First-principles data

## barium strontium arsenide (BaSr2As2) (#164)
N12 results
remark: doubtful: the cell and its end members may not have kept one structure
enthalpy of mixing ΔH_mix from the P-3m1 end members Sr3As2 and Ba3As2: -17.03 meV/atom